formula; symmetry; case; functional; result; measured
2H-BaMnO3; P63/mmc; -; r²SCAN+U; "crystal density 5.83 g/cm3; ΔE vs. competing phases -25 meV atom⁻¹"; BaMnO3 (β, hexagonal, P63/mmc): density = 6.11 g/cm³ (X-ray density)
V2MoO4; Imma; -; r²SCAN+U; total magnetic moment per atom 0.29 μB per atom; -
chalcopyrite BeSiAs2; I-42d; -; r²SCAN+rVV10; theoretical band gap 1.27 eV; -
Nb2Rh2B3; Cmc21; -; r2SCAN meta-GGA; "crystal density 8.84 g/cm3; ΔE vs. competing phases 71 meV atom⁻¹; atomisation energy per atom 6.66 eV/atom; total density of states (TDOS) at EF 0.48 per eV per atom"; -
orthorhombic Ti7B12; Immm, #71; -; r2SCAN meta-GGA; total magnetic moment per atom 0.00 μB per atom; -
trigonal BiTeF; P3m1, #156; -; HSE06 hybrid DFT; theoretical band gap 1.57 eV; -
Co2Sb2Se5; Pmc21; no spin; r²SCAN+rVV10; mean atomic volume 21.0 Å^3/atom; -
Ti3MoN5; Cmcm; -; r2SCAN meta-GGA; E_f -1.38 eV/atom; -
cubic Co2AlGe; Fm-3m, #225; -; r2SCAN meta-GGA; "site magnetic moment (max.) 0.80 μB; saturation magnetization 0.34 T; Fermi-level spin polarization magnitude 43 %; lowest energy among non-FM spin configurations, referenced to FM 54 meV per magnetic atom"; -
orthorhombic Pd5As3; Cmc21, #36; -; r²SCAN+rVV10; "crystal density 9.81 g/cm3; ΔE vs. competing phases 54 meV atom⁻¹; atomisation energy per atom 4.25 eV/atom; total density of states (TDOS) at EF 0.38 per eV per atom"; -
tetragonal Li2CuAsS4; I-4, #82; -; r2SCAN meta-GGA; compression modulus 45 GPa; -
trigonal FeCoSb2; P-3m1, #164; -; r2SCAN meta-GGA; "site magnetic moment (max.) 2.69 μB; saturation magnetization 0.00 T; Fermi-level spin polarization magnitude 0.00 %; lowest energy among non-FM spin configurations, referenced to FM -53 meV per magnetic atom"; -
Sr5Ca2Hf7(BO3)14; R3; -; PBE0; "theoretical smallest direct gap 7.87 eV; theoretical energy gap including spin-orbit interaction 7.81 eV; crystal density 5.14 g/cm3; ΔE vs. competing phases 3 meV atom⁻¹"; -
cubic InC; F-43m, #216; -; r²SCAN+rVV10; total magnetic moment per atom 0.00 μB per atom; -
RuSbO4; I41md; -; r2SCAN meta-GGA; compression modulus 229 GPa; -
monoclinic bismuth telluride; C2/m, #12; -; r²SCAN+rVV10; E_f -0.20 eV/atom; Bi2Te3 (R-3m): formation enthalpy = -77.4 kJ/mol (298 K)